Within LAK on r2SCAN geometries, an O atom (bonded to 2 In and 1 Ga; 3.12 Å from the defect) at an O vacancy holding one H (charge +1; as H on metal; the missing O was bonded to 2 In and 1 Ga; nearest metals Ga at 1.8 Å, In at 2.3 Å, In at 2.7 Å, Zn at 3.2 Å and In at 3.5 Å) in low-density a-InGaZnO$_{4}$ model with ρ = 4.75 g·cm⁻³ (remark: such values missed their lab check; a learned potential made the glass) is found to have a quadrupole coupling C_Q of ¹⁷O of 4.86 MHz.